DFT results

We ran DD-RSH-CAM on C12H12N2Te2 [P-1] and found that its theoretical electronic band gap is 3.13 eV.
When SrNiGa6 [P4/mmm, No. 123] is calculated with optB88-vdW, the atomic volume is 19.3 Å³ per atom.
When Ni3InSnS2 [R-3m, No. 166] (ε_biax = +1.5% in the (0001) plane) is calculated with HSE06, the density of electronic states g(E) within roughly 0.2 eV on either side of the Fermi level is 0.304 states/eV per atom, the strain energy per atom is 3.177 meV/atom and the average of the two in-plane principal stresses (tension taken as positive) is 2.054 GPa.
We ran rVV10 on C20H28Se4 [P-1, No. 2] and found that its atomic volume is 9.8 Å³ per atom.
We ran SevenNet-l3i5 (machine-learned potential) on AgPd5Cd2 [I4/mmm, No. 139] and found that its atomic volume is 16.7 Å³ per atom.
We ran AM05 on MoSiC2 [P-4m2] (at 5 GPa) and found that its theoretical electronic band gap is 0.00 eV.
We ran PET-OMat-S (machine-learned potential) on Rh2NiSe6 [C2/m, No. 12] and found that its formation energy per atom is -0.35 eV per atom.
We ran r²SCAN+D3(BJ) on ZrCr2Se8 [P-3m1, No. 164] and found that its atomic volume is 26.2 Å³ per atom.
We ran r²SCAN+rVV10 on Zr2MnSi2 [C2/m, No. 12] and found that its density of electronic states g(E) within roughly 0.2 eV on either side of the Fermi level is 0.726 states/eV per atom.
We ran GAM on Zr3VS3Se5 [P3m1, No. 156] and found that its theoretical electronic band gap is 0.00 eV.
We ran PBEsol on HgIn4As4Se [R3m] (+1.5% shear strain between [0001] and [1-100]) and found that its theoretical electronic band gap is 0.00 eV.
When ordered In0.875Al0.125Sb [Pmm2, No. 25] (-3% strain applied along the [001] axis) is calculated with r2SCAN (remark: doubtful: the cells may differ in a second way, such as a distortion that only some of them made, so their differences needn't come from the stated change), the density of electronic states g(E) within roughly 0.4 eV on either side of the Fermi level is 0.374 states/eV per atom, the strain energy per atom is 0.347 meV/atom and the uniaxial stress σ (positive in tension) is -1.880 GPa.
When ZnGa2GeN4 [I-42m, No. 121] is calculated with PET-OMat-S (machine-learned potential), the formation energy per atom is -0.38 eV per atom.
We ran r2SCAN on Sr3Zn6Sn3PbGe2 [Fmm2] (on the lattice of Sr3Zn6Ga3PbGe2) and found that its density of electronic states g(E) within roughly 0.4 eV on either side of the Fermi level is 0.270 states/eV per atom.
When CrCo2Te4 [C2/m, No. 12] is calculated with PET-OMat-S (machine-learned potential), the G_Hill is 41.46 GPa, the Hill Young's modulus E_H is 97.60 GPa, the Voigt-Reuss-Hill Poisson ratio ν_VRH is 0.177, the longitudinal acoustic velocity (polycrystalline average) is 3.722 km s⁻¹, the polycrystalline shear wave velocity is 2.332 km s⁻¹ and the Debye characteristic temperature from elastic data is 276.4 K.
When CsNpAgS3 [Cmcm, No. 63] (ε_biax = +3.6% in the (001) plane) is calculated with PBEsol, the magnetic moment per atom is 0.50 μ_B/atom.
We ran rev-vdW-DF2 on AgAlP2SeS5 [P1, No. 1] (remark: doubtful) and found that its hole effective mass (harmonic mean over directions) is 0.965 m_e.
When HfZr2C2 [Immm, No. 71] is calculated with HSE06, the atomic volume is 15.3 Å³ per atom.
When Zr3WSe6 [R-3] is calculated with PBEsol, the formation energy per atom is -1.07 eV per atom.
We ran LDA on RhNi7 [Fm-3m] (-0.8% biaxial strain in the (001) plane) and found that its magnetic moment per atom is 0.56 μ_B/atom.
When SmPt2Zn2 [P4/mmm, No. 123] is calculated with PBEsol+SOC, the magnetic moment per atom is 1.14 μ_B/atom.
When Sc4RhCu2In [R-3m, No. 166] (at a pressure of 16 GPa) is calculated with r2SCAN, the theoretical electronic band gap is 0.00 eV.
When NaCuSe [P63/mmc] is calculated with PET-OMAD-S (machine-learned potential) (remark: without LO-TO splitting), the ω_max(Γ) is 215 1/cm.
When Ba2FeZnN [P4/mmm, No. 123] is calculated with rev-vdW-DF2 (remark: not the ground state; doubtful), the density of electronic states g(E) within roughly 0.2 eV on either side of the Fermi level is 0.788 states/eV per atom.